Calculations on CoSi₂ (Fm-3m) (cubic fluorite, shear plane (111), shear direction [-1-12], all other σ_ij = 0) with DFT-r2SCAN (remark: this method missed its lab check; in r2SCAN an instability sets in before the peak) yield a ratio of ideal shear strength to shear modulus of 0.353.
With DFT-r2SCAN, we obtain for SiO₂ (P3₁21) (α-quartz structure, (0001)[-12-10] shear, all other stress components relaxed) (remark: this method missed its lab check; the functionals may not fail in the same way; the indices depend on the axes' setting, which may be turned 180° about c from the usual one; in r2SCAN an instability sets in before the peak) a ratio of ideal shear strength to shear modulus of 0.148.
Calculations on Si₃N₄ (P6₃/m) (β-Si₃N₄ structure, (11-20)[0001] shear, other stress components relaxed) with DFT-r2SCAN (remark: this method missed its lab check) yield a ratio of ideal shear strength to shear modulus of 0.217.